Simulation summary

| crystal | space group | functional | relative energy vs. the Pmn21 polymorph [meV/atom] |
|---|---|---|---|
| Be1 Se2 Zn1 | I-42d | PBEsol+D3 | -10.28 |